Task: estimate the DFT-PBEsol result for the ilmenite-type cadmium metastannate(0001) surface (10.0 Å film).
Answer: electron affinity χ 4.82 eV